DFT results

At the RPBE ΔSCF on r2SCAN+rVV10 geometries level, a surface Pd atom (bonded to 9 Pd, and to Mo of the adsorbate; 0.1 Å above the adsorbate-free surface's top heavy atom) beside intact adsorbed MoO2Cl2 on pristine palladium (111) substrate (coverage 0.95 per nm²) (remark: its lab check passed, but had no case like this; at best metastable, as a reacted form is lower) shows a Pd 3d5/2 BE (vs. EF, one-point calibration to experiment) of 335.68 eV and a Pd 3d5/2 binding energy shift relative to the substrate peak of 0.59 eV.